Formula & Space group & Case & Functional & WF [eV] \\
\hline
Sc$_{5}$Se$_{4}$Si(1 0 0) surface & I4/m, #87 & 17.1 Å thick & GGA-PBEsol & 3.16 \\
Pd$_{2}$Sc$_{2}$Sn(0001) surface & R-3m, #166 & 9.8 Å thick & r²SCAN & 3.04 \\
Ni$_{3}$Sr$_{2}$(11-20) surface & P-3m1, #164 & 8.1 Å thick & HSE & 2.68 \\
AuRh$_{2}$Y$_{4}$(10-11) surface & R-3m, #166 & 4.1 Å thick & r²SCAN & 2.36 \\
AlAsZr$_{4}$(1 0 1) surface & P4/mcc, #124 & 6.3 Å thick & r2SCAN+SOC & 3.51 \\
Ga$_{2}$PtZr$_{2}$(1 0 0) surface & P4/mbm, #127 & 6.5 Å thick & r²SCAN & 3.65 \\
MoSi2-type AlAu$_{2}$(1 0 0) surface & - & 6.7 Å thick & HSE & 4.30 \\
AlGa$_{2}$Mn$_{3}$(1 0 0) surface & Cmmm, #65 & 7.6 Å thick & GGA-PBEsol & 4.54 \\